Simulation summary

1. In3Se4 (space group C2/m): MACE-MPA-0 (machine-learned potential) formation energy -0.49 eV/atom
2. CuAu2Ta (space group P4/mmm): BLYP (remark: doubtful: it includes the strain energy of another functional's geometry) formation energy 0.05 eV/atom
3. VHf6As2 (space group P-62m): PET-MAD-S 1.6 (machine-learned potential) formation energy -0.58 eV/atom
4. Zr3HfS8 (space group P2/m): DFT-PBEsol (remark: doubtful: it includes the strain energy of another functional's geometry) formation energy -1.68 eV/atom
5. GaIrTiMg (space group F-43m): DFT-r2SCAN formation energy -0.64 eV/atom
6. AgRhTe4 (space group P2/m): r2SCAN+SOC (remark: doubtful: it includes the strain energy of another functional's geometry) formation energy -0.24 eV/atom
7. SnZnRhIr (space group F-43m): DFT-PBEsol formation energy -0.32 eV/atom
8. Ga2PdRu (space group P4/mmm): DFT-r2SCAN formation energy -0.52 eV/atom
9. Hg3Cd3MgS7 (space group Cm): PBEsol+D3(BJ) (remark: doubtful: it includes the strain energy of another functional's geometry) formation energy -0.60 eV/atom
10. MAX-phase GaTi2N: DFT-PBEsol formation energy -1.35 eV/atom
11. B19 IrW: vdW-DF3-opt1 (remark: doubtful: it includes the strain energy of another functional's geometry) formation energy -0.32 eV/atom
12. ZnAgPd3 (space group C2/m): N12 (remark: doubtful: it includes the strain energy of another functional's geometry) formation energy -0.31 eV/atom
13. PtFeZr2Sb2 (space group I-42d): MS0 (remark: doubtful: it includes the strain energy of another functional's geometry) formation energy -0.90 eV/atom
14. Ta5Te2 (space group I4/mmm), sheet, 1 layer: r2SCAN+D3(BJ)-ATM formation energy -0.17 eV/atom
15. Mg2K2Si2O7 (space group P-31m): SOGGA (remark: doubtful: it includes the strain energy of another functional's geometry) formation energy -2.62 eV/atom
16. Ni2CoNaO6 (space group C2/m): DFT-r2SCAN formation energy -1.28 eV/atom
17. Ga2Ca8Si (space group C2/m): DFT-r2SCAN formation energy -0.33 eV/atom
18. Mo3Ta5 (space group C2/m): r2SCAN-L (remark: doubtful: it includes the strain energy of another functional's geometry) formation energy -0.14 eV/atom
19. SnTaS4 (space group C2/m): rev-vdW-DF2 formation energy -0.82 eV/atom
20. TaMo5 (space group P-3m1): rev-vdW-DF2 (remark: doubtful: it includes the strain energy of another functional's geometry) formation energy -0.09 eV/atom
21. ScSrAs (space group P4/nmm): OFR2 (remark: doubtful: it includes the strain energy of another functional's geometry) formation energy -0.97 eV/atom
22. Ca2Ru4B2Sn3Si (space group I4mm): BEEF-vdW (remark: doubtful: it includes the strain energy of another functional's geometry) formation energy -0.33 eV/atom
23. orthorhombic potassium cyanide (space group Pmmn): DFT-r2SCAN formation energy -0.41 eV/atom [measured: KCN (Fm-3m): formation enthalpy = -113 kJ/mol (298 K)]
24. Cu2NiCo2 (space group I4mm): DFT-HSE06 (remark: doubtful: it includes the strain energy of another functional's geometry) formation energy 0.04 eV/atom